First-principles data

Task: estimate the mBEEF result for CuPtAl2 (space group Pmmm).
Answer: density of states within about 0.2 eV of the Fermi level 0.250 states/eV per atom and mean Fermi velocity 8.735 10⁵ m/s

Task: estimate the PBEsol result for the copper gallium selenide CuGaSe2 (space group P3m1).
Answer: density of states within about 0.2 eV of the Fermi level 0.179 states/eV per atom

Q: What does BEEF-vdW give for the strontium gold palladium germanide SrAu2PdGe (space group Imm2)?
A: The density of states within about 0.2 eV of the Fermi level is 0.481 states/eV per atom.

Task: estimate the HISS result for Sr2N2Cl (space group C2/c) (in the unit cell of Ba2N2Cl) (remark: doubtful: a missing or small moment may come from starting with too little spin, or none).
Answer: density of states within about 0.2 eV of the Fermi level 0.154 states/eV per atom

Q: What does MS2 give for the niobium nickel arsenide NbNiAs (space group P-62m) (in the unit cell of MoNiAs)?
A: The density of states within about 0.2 eV of the Fermi level is 0.515 states/eV per atom.

Q: What does r²SCAN give for InGa3P3Bi (space group R3m)?
A: The density of states within about 0.2 eV of the Fermi level is 0.307 states/eV per atom.

Q: What does HISS+SOC give for NbMo2 intermetallic (space group Cmcm) (pressurized to 6 GPa)?
A: The density of states within about 0.2 eV of the Fermi level is 0.352 states/eV per atom.

Task: estimate the vdW-DF2 result for RuPdGa2 intermetallic (space group P4/mmm).
Answer: density of states within about 0.2 eV of the Fermi level 0.366 states/eV per atom

Task: estimate the mBEEF result for Ta2WRu (space group Fm-3m).
Answer: density of states within about 0.2 eV of the Fermi level 0.383 states/eV per atom and mean Fermi velocity 4.054 10⁵ m/s

Q: What does r2SCAN+SOC give for Ag3Rh (space group P63/mmc) (remark: doubtful: the average over energy may be far from the value at the Fermi level itself, and can even change the other way)?
A: The density of states within about 0.2 eV of the Fermi level is 0.775 states/eV per atom.

Q: What does BEEF-vdW give for HfPtSe2Te2 (space group Pm)?
A: The density of states within about 0.2 eV of the Fermi level is 0.184 states/eV per atom.

Task: estimate the r²SCAN result for Mo2TiS5Se (space group Cm).
Answer: density of states within about 0.2 eV of the Fermi level 0.271 states/eV per atom

Task: estimate the r2SCAN+D3(BJ) result for the strontium zinc germanide Sr2Zn3Ge (space group Pmm2).
Answer: density of states within about 0.2 eV of the Fermi level 0.473 states/eV per atom

Task: estimate the PBEsol result for the cadmium tin oxide CdSn4O5 (space group I-4m2) (in the unit cell of CdZn4O5).
Answer: density of states within about 0.2 eV of the Fermi level 0.208 states/eV per atom

Q: What does LDA give for Ta2MoSe4Te2 (space group P3m1) (-3.6% strain applied along the [11-20] axis)?
A: The density of states within about 0.2 eV of the Fermi level is 0.616 states/eV per atom.

Task: estimate the MS0 result for MgZr2Rh intermetallic (space group P4mm).
Answer: density of states within about 0.2 eV of the Fermi level 0.493 states/eV per atom and mean Fermi velocity 3.923 10⁵ m/s

Q: What does r2SCAN+SOC give for B2 TiCo (space group Pm-3m)?
A: The density of states within about 0.2 eV of the Fermi level is 0.604 states/eV per atom, the largest spin moment on one atom is 1.363 μB and the largest orbital moment on one atom, in size is 0.039 μB.

Task: estimate the HSE06 result for Sc3Zn2Ga (space group P4/mmm).
Answer: density of states within about 0.2 eV of the Fermi level 0.496 states/eV per atom

Q: What does vdW-DF-cx give for BaZn2GaSn (space group I4mm)?
A: The density of states within about 0.2 eV of the Fermi level is 0.331 states/eV per atom.

Q: What does rSCAN give for Ti2AgAl3 intermetallic (space group P3m1)?
A: The density of states within about 0.2 eV of the Fermi level is 0.656 states/eV per atom.

Q: What does optPBE-vdW give for CoNi2In2 (space group P3m1)?
A: The density of states within about 0.2 eV of the Fermi level is 1.073 states/eV per atom, the spin polarisation near the Fermi level is -36.78 % and the largest spin moment on one atom is 0.997 μB.

Q: What does PBEsol give for Zr4NiCo (space group I422)?
A: The density of states within about 0.2 eV of the Fermi level is 1.148 states/eV per atom.

Task: estimate the SG4 result for In2H2IBr3 (space group P3m1) (in the unit cell of Sc2H2IBr3).
Answer: density of states within about 0.2 eV of the Fermi level 0.181 states/eV per atom

Task: estimate the PBEsol result for ZnPt intermetallic (space group Pm-3m).
Answer: density of states within about 0.2 eV of the Fermi level 0.460 states/eV per atom

Task: estimate the rVV10 result for HfTe2S (space group P21/m).
Answer: density of states within about 0.2 eV of the Fermi level 0.237 states/eV per atom, shear modulus (Hill average) 24.97 GPa, Young's modulus (Hill average) 62.47 GPa and Poisson's ratio (Hill average) 0.251

Task: estimate the HISS+SOC result for the zirconium germanide ZrGe (space group Fm-3m).
Answer: density of states within about 0.2 eV of the Fermi level 0.172 states/eV per atom and mean Fermi velocity 5.888 10⁵ m/s

Task: estimate the rVV10 result for the scandium zirconium sulfide Sc2ZrS4 (space group Cmmm).
Answer: density of states within about 0.2 eV of the Fermi level 0.491 states/eV per atom

Task: estimate the PBEsol result for InGa2AlN2As2 (space group Pm).
Answer: density of states within about 0.2 eV of the Fermi level 0.180 states/eV per atom

Task: estimate the LDA result for Ir3Au intermetallic (space group R-3m).
Answer: density of states within about 0.2 eV of the Fermi level 0.887 states/eV per atom and mean Fermi velocity 5.402 10⁵ m/s

Task: estimate the HSE06 result for TaNbSi3C5 (space group P3m1) (pressurized to 3 GPa) (remark: doubtful: the average over energy may be far from the value at the Fermi level itself, and can even change the other way).
Answer: density of states within about 0.2 eV of the Fermi level 0.255 states/eV per atom

Q: What does PBEsol give for the lanthanum silver silicide La2Ag3Si (space group Pmm2) (in the unit cell of La2Pt3Si)?
A: The density of states within about 0.2 eV of the Fermi level is 0.711 states/eV per atom, the Drude plasma energy (mean over directions) is 3.239 eV and the resistivity times mean free path, ρλ (mean over directions) is 16.90 10⁻¹⁶ Ω m².

Task: estimate the MS-PBEl result for SrCuPF (space group P4/nmm).
Answer: density of states within about 0.2 eV of the Fermi level 0.333 states/eV per atom